| crystal | symmetry | functional | result |
|---|---|---|---|
| NiAuSn2 | P-3m1 | r2SCAN meta-GGA | shortest Ni–Sn distance 2.63 Å; shortest Ni–Au distance 2.65 Å |
| Cu4CoGe2S7 | C2 | r2SCAN meta-GGA | total magnetic moment per atom 0.00 μB/atom |
| La3Cu8Ga3 | C2/m | r2SCAN meta-GGA | PDOS(EF) of lanthanum 5d orbitals per eV per atom of La 0.87; PDOS(EF) of lanthanum 4f orbitals per eV per atom of La 0.092; PDOS(EF) of copper 3d orbitals per eV per atom of Cu 0.11; PDOS(EF) of gallium 4s orbitals per eV per atom of Ga 0.047; PDOS(EF) of gallium 4p orbitals per eV per atom of Ga 0.59 |
| Na2LuWO4(PO4) | Ibca | r2SCAN meta-GGA | Vzz at the Na nucleus -1.63 ×10²¹ V/m²; electric field gradient asymmetry η at the sodium nucleus 0.44; magnitude of the Na quadrupole coupling constant 4.10 MHz; highest Na NQR frequency 2.12 MHz; Vzz at the Lu nucleus 7.51 ×10²¹ V/m²; electric field gradient asymmetry η at the lutetium nucleus 0.88 |